When C20H14F2N2 [P21/c] is calculated with r2SCAN+rVV10, the energy above hull is 282 meV/atom, the cohesive energy is 5.29 eV/atom and the density is 1.45 g/cm³. When monoclinic Ge1 In2 Sr8 [C2/m, no. 12] is calculated with r2SCAN meta-GGA (remark: metallic, and in good metals electrons carry most of the heat), the bulk over shear modulus is 1.53, the longitudinal sound speed is 3.18 km/s, the transverse sound speed is 1.88 km/s, the mean sound speed is 2.08 km/s, the Debye temperature is 182 K and the minimum lattice thermal conductivity is 0.33 W/(m K). We ran r2SCAN meta-GGA on orthorhombic Cu1 La2 Ru2 [Immm, no. 71] and found that its permittivity at 633 nm (ε1) is 5.8 and its permittivity at 633 nm (ε2) is 25. We ran r2SCAN meta-GGA on Zr6RuSi2 [P-62m] and found that its calculated band gap is 0.00 eV. When monoclinic Ag2 Cu1 F6 Zn1 [P2_1/c, no. 14] is calculated with r2SCAN meta-GGA, the elastic constant (C44) is 24.0 GPa, the elastic constant (C55) is 23.3 GPa, the elastic constant (C66) is 30.8 GPa, the elastic constant (C15) is -8.1 GPa, the elastic constant (C25) is -1.4 GPa and the elastic constant (C35) is 0.9 GPa. We ran r2SCAN meta-GGA on ScMgNi [I4mm] and found that its quadrupole coupling size (Mg) is 0.573 MHz, its highest NQR line (Mg) is 0.172 MHz, its field gradient Vzz (Ni) is 0.14 ×10²¹ V/m², its field gradient's asymmetry (Ni) is 0.00, its quadrupole coupling size (Ni) is 0.548 MHz and its highest NQR line (Ni) is 0.274 MHz. We ran r2SCAN meta-GGA on Ba3Ca [Fm-3m] and found that its electrons per atom (filled shells, Ba 5p) is 6.0 and its band centre from the Fermi level (filled shells, Ba 5p) is -14.59 eV. When tetragonal La4 Pd1 Zn1 [P4/mcc, no. 124] is calculated with r2SCAN meta-GGA, the energy of formation is -0.35 eV/atom.